The magnesium-oxygen pair (Mg_Al–O_N) in wurtzite AlN (charge +1, spin 1/2, about Cs symmetry, nucleus: N with 3 Al at 1.91 Å and 1 Mg at 2.21 Å, with the most spin) was studied in r2SCAN on HSE06 geometries (remark: in a test radical the isotropic part was over 25% off the all-electron value), where its isotropic ¹⁴N hyperfine coupling a equals 25.9 MHz and its axial ¹⁴N hyperfine coupling b (A∥ = a + 2b) equals 22.9 MHz. Rhenium incorporated on the silicon sublattice in beta-Si3N4 (charge +2, spin 1/2, about Cs symmetry, nucleus: N with 2 Si at 1.79 Å and 1 Re at 1.87 Å, 1.87 Å from the atom with the most spin) was studied in r2SCAN on HSE06 geometries (remark: in a test radical the isotropic part was over 25% off the all-electron value), where its isotropic ¹⁴N hyperfine coupling a equals 9.14 MHz and its axial ¹⁴N hyperfine coupling b (A∥ = a + 2b) equals 8.89 MHz. Within DFT-HSE06, magnesium incorporated on the boron sublattice in B1 N1 [F-43m] (charge 0, spin 1/2, about C3v symmetry, nucleus: N with 3 B at 1.53 Å and 1 Mg at 1.87 Å, with the most spin) is found to have an isotropic ¹⁴N hyperfine coupling a of 21.4 MHz, an axial ¹⁴N hyperfine coupling b (A∥ = a + 2b) of 24.8 MHz, a quadrupole coupling eQVzz/h of ¹⁴N of 1.11 MHz, a field-gradient asymmetry η of 0.00, a net spin on the atom (in its Voronoi cell) of 0.434 electrons and a net s spin on the atom (in its PAW sphere) of 0.014 electrons. The cadmium-gallium pair (Cd_Ga–Ga_i) in wurtzite GaN (charge +1, spin 1/2, about Cs symmetry, nucleus: N with 4 Ga at 1.94 to 1.97 Å, 2.79 Å from the atom with the most spin) was studied in r2SCAN on HSE06 geometries (remark: this charge is never the stable one; in a test radical the isotropic part was over 25% off the all-electron value), where its isotropic ¹⁴N hyperfine coupling a equals 30.5 MHz and its axial ¹⁴N hyperfine coupling b (A∥ = a + 2b) equals 3.01 MHz. The nitrogen-oxygen pair (N_P–O_P) in zinc-blende GaP [F-43m] (charge 0, spin 1/2, about Cs symmetry, nucleus: N with 4 Ga at 2.02 to 2.05 Å, part of the defect, 2.05 Å from the atom with the most spin) was studied in r2SCAN on HSE06 geometries (remark: in a test radical the isotropic part was over 25% off the all-electron value), where its isotropic ¹⁴N hyperfine coupling a equals 38.4 MHz and its axial ¹⁴N hyperfine coupling b (A∥ = a + 2b) equals 3.21 MHz. The magnesium-nitrogen pair (Mg_Hf–N_O) in monoclinic HfO2 [P21/c] (charge 0, spin 1/2, on the O site with 3 Hf at a mean 2.08 Å, about C1 symmetry, nucleus: N with 1 O at 1.37 Å, 2 Hf at 2.21 to 2.24 Å and 1 Mg at 2.37 Å, part of the defect and with the most spin) was studied in r2SCAN on HSE06 geometries (remark: in a test radical the isotropic part was over 25% off the all-electron value), where its isotropic ¹⁴N hyperfine coupling a equals 52.4 MHz and its axial ¹⁴N hyperfine coupling b (A∥ = a + 2b) equals 37.0 MHz. Within DFT-HSE06, nickel incorporated on the silicon sublattice in sinoite (Si2N2O) (charge 0, spin 2, about C1 symmetry, nucleus: N with 2 Si at 1.75 to 1.76 Å and 1 Ni at 1.90 Å, 1.9 Å from the atom with the most spin) is found to have an isotropic ¹⁴N hyperfine coupling a of 15.2 MHz, an axial ¹⁴N hyperfine coupling b (A∥ = a + 2b) of 7.92 MHz, a quadrupole coupling eQVzz/h of ¹⁴N of 3.96 MHz, a field-gradient asymmetry η of 0.20, a net spin on the atom (in its Voronoi cell) of 0.855 electrons and a net s spin on the atom (in its PAW sphere) of 0.030 electrons. Within r2SCAN on HSE06 geometries, the fluorine-nitrogen pair (F_O–N_O) in m-ZrO2 (charge +1, spin 1/2, on the O site with 3 Zr at a mean 2.09 Å and the O site with 3 Zr at a mean 2.09 Å, about C1 symmetry, nucleus: N with 3 Zr at 2.13 to 2.20 Å, part of the defect and with the most spin) (remark: this charge is never the stable one; in a test radical the isotropic part was over 25% off the all-electron value) is found to have an isotropic ¹⁴N hyperfine coupling a of 40.5 MHz and an axial ¹⁴N hyperfine coupling b (A∥ = a + 2b) of 36.2 MHz. The nitrogen-yttrium pair (N_O–Y_Al) in α-Al2O3 [R-3c] (charge 0, spin 1/2, about C1 symmetry, nucleus: N with 3 Al at 1.88 to 1.99 Å and 1 Y at 2.31 Å, part of the defect and with the most spin) was studied in DD-PBE0 on HSE06 geometries, where its isotropic ¹⁴N hyperfine coupling a equals 22.7 MHz, its axial ¹⁴N hyperfine coupling b (A∥ = a + 2b) equals 39.0 MHz, its quadrupole coupling eQVzz/h of ¹⁴N equals 6.16 MHz and its net spin on the atom (in its Voronoi cell) equals 0.852 electrons. Within PBEsol on HSE06 geometries, the nitrogen-silicon pair (N_O–Si_Hf) in Hf1 O4 Si1 [I41/amd] (charge -2, spin 1/2, about C1 symmetry, nucleus: N with 2 Si at 1.65 to 1.68 Å and 1 Hf at 2.15 Å, part of the defect, 1.68 Å from the atom with the most spin) is found to have an isotropic ¹⁴N hyperfine coupling a of 22.3 MHz, an axial ¹⁴N hyperfine coupling b (A∥ = a + 2b) of 3.47 MHz and a net spin on the atom (in its Voronoi cell) of 0.066 electrons.